Calculated properties

rev-vdW-DF2 run on hydroxylated α-cristobalite SiO2(101) (single silanols, 4.9 OH/nm²), band of the Hf-O stretch of O bonded to Hf and Zn (mixed with the motion of the slab's own bonds; one mode per cell) at the reacting site after the step Hf-O-H* + ZnEt2 → Hf-O-ZnEt* + C2H6 (earlier: HfCl4 binds at O-H and loses Cl as HCl, then H2O replaces the grafted group's Cl with OH, releasing HCl (three times)), 1.6 nm² cell (remark: the product may have lower forms) finished: mean length of the stretching bonds = 1.980 Å